r2SCAN predicts that the recoil ejection of Ge from the surface of bare Ge(100) p(2x2) slab with tilted dimers (kick 25° from the outward normal at a random open azimuth to the Ge atom, which has 3 Ge-Ge bonds to the surface and is outermost, 1.28 nm² cell at 0 K) (remark: on a coarse k-mesh that may miss the band edges) has a theoretical band gap of the slab (before the kick) of 0.43 eV.
r2SCAN gives the (311) facet of cubic calcium difluoride (CaF$_{2}$) (space group Fm-3m) (fluorite-type structure, 16.4 Å slab, relaxed in the 1×1 cell, a corrugated cut whose sides interlock by 0.82 Å, with F outermost on both sides) (remark: on a k-mesh that may miss the band edges) a theoretical band gap of the slab (with its surface states) of 6.82 eV.
r2SCAN gives the recoil ejection of Se from the surface of monolayer WSe$_{2}$ (kick 25° from the outward normal at a random open azimuth to the Se atom, which has 3 Se-W bonds to the surface and is outermost, 1.51 nm² cell at 0 K) (remark: on a coarse k-mesh that may miss the band edges) a theoretical band gap of the slab (before the kick) of 2.45 eV.
r2SCAN gives the recoil ejection of Si(OH) from the surface of Si(111), with one OH on each top Si atom (whole Si(OH) group kicked along the outward surface normal, 3 Si–Si bonds to the surface, group's Si atom 2.15 Å below the topmost atom, 1.15 nm² cell, 0 K) (remark: on a coarse k-mesh that may miss the band edges) a theoretical band gap of the slab (before the kick) of 1.33 eV.
r2SCAN predicts that the (001) facet of monoclinic hafnium(IV) oxide (HfO$_{2}$) (space group P2$_{1}$/c) (baddeleyite structure, axes a < b < c, β = 100°, 15.6 Å slab, relaxed in the 1×1 cell, cut between atomic planes 0.21 Å apart, with O outermost on both sides) (remark: on a k-mesh that may miss the band edges) has a theoretical band gap of the slab (with its surface states) of 4.22 eV.